First-principles data

Formula; Case; Functional; Remark; Energy difference ΔE from the initial state, evaluated at s = 0.17 Å [meV per 4-atom cell]; Energy difference ΔE from the initial state, evaluated at s = 0.36 Å [meV per 4-atom cell]; Energy difference ΔE from the initial state, evaluated at s = 0.57 Å [meV per 4-atom cell]; Energy difference ΔE from the initial state, evaluated at s = 0.85 Å [meV per 4-atom cell]; Energy difference ΔE from the initial state, evaluated at s = 1.05 Å [meV per 4-atom cell]
ML GeSe (structure type: SnS); at -1% biaxial strain, uniform polarization reversal at fixed lattice, s is the path length over all atoms; r²SCAN+rVV10; "not checked against measurements; the gap closes away from the polar form, so it's sensitive to the k-mesh"; 43.8; 236.4; 367.6; 238.5; 222.2